Task: estimate the HSE result for N_O in baddeleyite-type HfO2 (O site in a shell of 3 Hf, mean radius 2.08 Å, charge states +2 and +1 with net moments of 1 μB and 0 μB respectively, the +2 state being metastable) (remark: one charge is never the lowest (negative U); the host also self-traps holes; such energies were too low in their lab check).
Answer: vertical emission energy for radiative hole capture at charge state +1 0.26 eV and vertical photoionization energy for hole emission from charge state +2 2.95 eV